r2SCAN run on Zr4TaAl [Amm2, orthorhombic] finished: mean distance from Zr to its 8 nearest neighbours = 3.069 Å
r2SCAN run on Zr3Ta2Al [Cmmm] finished: mean distance from Zr to its 8 nearest neighbours = 3.005 Å